Calculated properties

| Compound | Symmetry | Case | Theory | Mean outward shift of the defect site's first shell of neighbours [Å] | Largest shift of a host atom [Å] |
|---|---|---|---|---|---|
| CuAlSiSe4 | I-4 | neutral Cu-on-Si antisite, 35-atom cell | PBE | 0.067 | 0.077 |
| triclinic Ge₂SnSiO₈ | P1, No. 1 | neutral Si-on-Ge antisite (SiGe) (site 1 of 2), cell size N_atoms = 36 | PBEsol | -0.126 | 0.175 |
| rhombohedral K₂CaC₂O₆ | R3̄m, No. 166 | neutral vacancy on the C sublattice (VC), cell size N_atoms = 33 | r2SCAN | -0.035 | 0.621 |
| rhombohedral Sc₄InN₅ | R3̄m, No. 166 | neutral vacancy on the N sublattice (VN) (site 3 of 3), cell size N_atoms = 30 | PBEsol | 0.093 | 0.096 |
| monoclinic MgTiO₃ | C2/m, No. 12 | neutral vacancy on the O sublattice (VO) (4-fold site), cell size N_atoms = 30 | r2SCAN | 0.039 | 0.101 |
| CoNi2S4 | I41/amd | neutral S vacancy, 28-atom cell | PBEsol | 0.105 | 0.229 |
| triclinic Fe₂PdNiSb₁₂ | P1̄, No. 2 | neutral vacancy on the Fe sublattice (VFe) (site 2 of 2), cell size N_atoms = 32 | PBE | -0.015 | 0.089 |
| orthorhombic MgZn₃O₄ | Amm2, No. 38 | neutral vacancy on the Zn sublattice (VZn) (site 1 of 2), cell size N_atoms = 32 | PBEsol | 0.204 | 0.231 |
| triclinic MgMn₄O₆ | P1̄, No. 2 | neutral vacancy on the O sublattice (VO) (site 3 of 3), cell size N_atoms = 33 | PBEsol | -0.010 | 0.217 |
| tetragonal HfZr₃O₈ | P4̄m2, No. 115 | neutral Hf-on-Zr antisite (HfZr) (site 1 of 2), cell size N_atoms = 48 | PBE | -0.004 | 0.016 |
| orthorhombic Ti₂N₂O | Cmc2₁, No. 36 | neutral vacancy on the O sublattice (VO), cell size N_atoms = 30 | PBE | -0.082 | 0.200 |
| tetragonal FeCoNi₆ | P4/mmm, No. 123 | neutral vacancy on the Ni sublattice (VNi) (next to 2 Co, 2 Fe and 8 Ni), cell size N_atoms = 32 | PBEsol | -0.029 | 0.072 |
| orthorhombic InNa₃O₂ | Pmmm, No. 47 | neutral vacancy on the In sublattice (VIn), cell size N_atoms = 24 | r2SCAN | 0.197 | 0.444 |
| orthorhombic Mg₃ZnF₈ | Pmmm, No. 47 | neutral vacancy on the F sublattice (VF) (site 2 of 4), cell size N_atoms = 36 | PBE | -0.088 | 0.165 |
| orthorhombic Ru₂CoNi₃Al₆ | Cmmm, No. 65 | neutral Al-on-Ni antisite (AlNi) (8-fold site), cell size N_atoms = 36 | PBE | 0.111 | 0.120 |
| chalcopyrite-type CuInTe₂ | - | neutral vacancy on the In sublattice (VIn), cell size N_atoms = 32 | LDA | -0.271 | 0.284 |
| HfZr2TiO8 | C222 | neutral O vacancy (next to 1 Ti and 2 Zr), 36-atom cell | r2SCAN | -0.018 | 0.101 |
| monoclinic HfPtSSe₃ | Pm, No. 6 | neutral vacancy on the Hf sublattice (VHf), cell size N_atoms = 24 | PBE+D3(BJ) | -0.131 | 0.296 |
| orthorhombic SrCu₂O₃ | Cmmm, No. 65 | neutral vacancy on the Sr sublattice (VSr), cell size N_atoms = 36 | r2SCAN | 0.138 | 0.202 |
| trigonal WMoSe₃Te | P3m1, No. 156 | neutral W-on-Se antisite (WSe) (site 3 of 3), cell size N_atoms = 24 | r2SCAN+rVV10 | -0.143 | 0.143 |
| monoclinic Ge₃Si₃N₈ | Pm, No. 6 | neutral vacancy on the Ge sublattice (VGe) (site 3 of 3), cell size N_atoms = 28 | PBEsol | 0.087 | 0.155 |
| trigonal TiSiC₂ | P3m1, No. 156 | neutral C-on-Si antisite (CSi) (site 2 of 2), cell size N_atoms = 32 | r2SCAN | -0.180 | 0.276 |
| SnGe2SeTe2 | P3m1 | neutral Ge vacancy (next to 3 Se and 3 Te), 24-atom cell | rev-vdW-DF2 | -0.008 | 0.504 |
| orthorhombic BaPbSn₂O₆ | Amm2, No. 38 | neutral vacancy on the Sn sublattice (VSn), cell size N_atoms = 30 | PBEsol | 0.156 | 0.846 |